formula & space group & case & theory & remark & result \\
\hline
K$_{3}$SbSe$_{3}$S & R3c & gap: HSE06, wavelength: 589, thickness: 500 & r²SCAN+rVV10 with independent particles and HSE06's gap, where absorption reaches 1 per μm & 0.44 eV above the gap & absorption onset (α = 1 μm⁻¹) 3.02 eV \\
AsSeI & Pmn2$_{1}$ & gap: own, wavelength: 589, thickness: 500 & r²SCAN with independent particles and r²SCAN's gap, where absorption reaches 1 per μm & by direct transitions alone, 0.19 eV above the indirect gap & absorption onset (α = 1 μm⁻¹) 1.38 eV \\
Hg$_{2}$B$_{5}$O$_{9}$Cl·H$_{2}$O & P1 & gap: HSE06, wavelength: 532, thickness: 500 & PBEsol with independent particles and HSE06's gap, where absorption reaches 1 per μm & by direct transitions alone, 0.39 eV above the indirect gap & absorption onset (α = 1 μm⁻¹) 4.12 eV \\
NbOCl$_{2}$ (niobium oxide dichloride) & C2 & - & an independent-particle absorption spectrum (r²SCAN+D4, shifted to HSE06's gap) & by direct transitions alone, 0.19 eV above the indirect gap & absorption onset (α = 1 μm⁻¹) 2.06 eV \\
LiIn$_{2}$PS$_{2}$ & I-4m2 & - & r²SCAN+rVV10 with independent particles and HSE06's gap, where absorption reaches 1 per μm & - & absorption onset (α = 1 μm⁻¹) 2.22 eV \\
NaLiBe$_{2}$F$_{6}$ & C2/c & gap: G0W0, wavelength: 157, thickness: 500 & r²SCAN with independent particles and G0W0's gap, where absorption reaches 1 per μm & - & absorption onset (α = 1 μm⁻¹) 13.42 eV \\
KNbS$_{2}$ & P6$_{3}$/mmc & - & r²SCAN+rVV10 with independent particles and HSE06's gap, where absorption reaches 1 per μm & by direct transitions alone, 0.29 eV above the indirect gap & absorption onset (α = 1 μm⁻¹) 1.65 eV \\
Ba$_{2}$TiSnO$_{6}$ & R-3m & - & an independent-particle absorption spectrum (r²SCAN, shifted to G0W0's gap) & - & absorption onset (α = 1 μm⁻¹) 4.53 eV; Δn(230 nm) 0.130; real part of the complex refractive index at 230 nm 2.97; computed absorption onset offset E$_{onset}$ − E$_{g}$ 0.22 eV \\
NbOBr2 & C2 & gap: HSE06, wavelength: 589, thickness: 500 & r²SCAN with independent particles and HSE06's gap, where absorption reaches 1 per μm & by direct transitions alone, 0.33 eV above the indirect gap & absorption onset (α = 1 μm⁻¹) 2.06 eV \\
SnICl & Pnma & - & r²SCAN+rVV10 with independent particles and HSE06's gap, where absorption reaches 1 per μm & - & absorption onset (α = 1 μm⁻¹) 3.18 eV \\
SiS4 & I41/amd & gap: HSE06, wavelength: 589, thickness: 500 & r²SCAN+rVV10 with independent particles and HSE06's gap, where absorption reaches 1 per μm & by direct transitions alone, 1.64 eV above the indirect gap & absorption onset (α = 1 μm⁻¹) 3.08 eV \\
Ba$_{3}$ReN$_{4}$F & I4/mcm & - & r²SCAN with independent particles and HSE06's gap, where absorption reaches 1 per μm & by direct transitions alone, 0.31 eV above the indirect gap & absorption onset (α = 1 μm⁻¹) 3.09 eV \\